* single-silanol-terminated (101) surface of α-cristobalite SiO2 with a hydroxyl density of 4.9 nm⁻², etch step (*O)3SiF + HCOOH(g) → (*O)2SiF(OCHO) + *OH (HCOOH breaking the Si-O back bond), 1.63 nm² surface cell: HSE06-D3(BJ)//r²SCAN+rVV10 with a CCSD(T) cluster correction (remark: not checked against measurements) adsorption energy E_ads before reaction (negative = exothermic) -0.68 eV, ΔE (separated reactants → product) 0.67 eV